DFT results

We ran HSE06 on a complex of C on the O site and La on the Hf site in monoclinic hafnium oxide (P21/c) (on the O site with 4 Hf neighbours at a mean 2.20 Å, net spin 0 μB at charge -1 and 1 μB at charge -2, in a metastable form at charge -1) (remark: a lower electronic state was found; such values missed their lab check) and found that its emission bandwidth at 0 K for electron capture by a center of charge -1 is 0.47 eV. When Cu on the Y site in cubic yttrium oxide (on the Y site with 6 O neighbours at a mean 2.28 Å, net spin 1 μB at charge +1 and 2 μB at charge 0, in a metastable form at charge 0) is calculated with HISS (remark: such values missed their lab check), the emission bandwidth at 0 K for electron capture by a center of charge +1 is 0.64 eV. We ran HSE06 on a complex of an O vacancy and interstitial H in α-quartz silica (P3221) (net spin 0 μB at charge +3 and 1 μB at charge +2) (remark: one charge is never the lowest (negative U); the pair isn't bound at some charges; an unsure charge correction; such values missed their lab check) and found that its spectral width of the emission at T = 0 K (h⁺ capture, initial q = +2) is 0.65 eV. When Pt on the In site in cubic indium phosphide (F-43m) (net spin 2 μB at charge +1 and 3 μB at charge 0) is calculated with DD-r²SCAN (remark: the spin is unsure; such values missed their lab check), the emission bandwidth at 0 K for electron capture by a center of charge +1 is 0.13 eV and the spectral width of the emission at T = 0 K (h⁺ capture, initial q = 0) is 0.11 eV. When Fe on the Sn site in rutile tin dioxide (P42/mnm) (net spin 4 μB at charge 0 and 5 μB at charge -1) is calculated with HISS (remark: such values missed their lab check), the emission bandwidth at 0 K for electron capture by a center of charge 0 is 0.64 eV. When Re on the Ti site in rutile (titanium dioxide) (net spin 1 μB at charge +2 and 2 μB at charge +1, in a metastable form at charge +1) is calculated with HISS (remark: depends on the cell's size; such values missed their lab check), the emission bandwidth at 0 K for electron capture by a center of charge +2 is 0.51 eV. We ran HISS on a Hf vacancy in HZO (Pc) (net spin 1 μB at charge -3 and 0 μB at charge -4) (remark: one charge is never the lowest (negative U); such values missed their lab check) and found that its emission bandwidth at 0 K for electron capture by a center of charge -3 is 0.62 eV. We ran HSE06 on a complex of Mg on the Si site and a C interstitial in 4H-silicon carbide (on the quasi-cubic site of Si, net spin 1 μB at charge +1 and 0 μB at charge 0, in a metastable form at charge 0) (remark: it has rearranged away from the named sites; such values missed their lab check) and found that its emission bandwidth at 0 K for electron capture by a center of charge +1 is 0.41 eV. We ran HISS on a complex of In on the Zn site and a Zn vacancy in wurtzite zinc oxide (P63mc) (net spin 2 μB at charge +1 and 1 μB at charge 0) (remark: such values missed their lab check) and found that its emission bandwidth at 0 K for electron capture by a center of charge +1 is 0.48 eV. We ran r2SCAN on Mg on Si's site next to Si on N's site in beta-Si3N4 (P63/m) (on the N site with 3 Si neighbours at a mean 1.73 Å, net spin 1 μB at charge 0 and 0 μB at charge -1, in a metastable form at charge -1) (remark: such values missed their lab check) and found that its emission bandwidth at 0 K for electron capture by a center of charge 0 is 0.52 eV and its spectral width of the emission at T = 0 K (h⁺ capture, initial q = -1) is 0.54 eV. We ran HISS on Ag on the Ge site in tetragonal germanium dioxide (net spin 2 μB at charge -1 and 1 μB at charge -2) (remark: such values missed their lab check) and found that its spectral width of the emission at T = 0 K (h⁺ capture, initial q = -2) is 0.62 eV. When a complex of Ca on the Ga site and an O vacancy in beta-gallium oxide (on the Ga site with 6 O neighbours at a mean 2.00 Å and the O site with 3 Ga neighbours at a mean 1.87 Å, net spin 1 μB at charge 0 and 0 μB at charge -1, in a metastable form at charge 0) is calculated with DD-r²SCAN (remark: one charge is never the lowest (negative U); such values missed their lab check), the emission bandwidth at 0 K for electron capture by a center of charge 0 is 0.55 eV.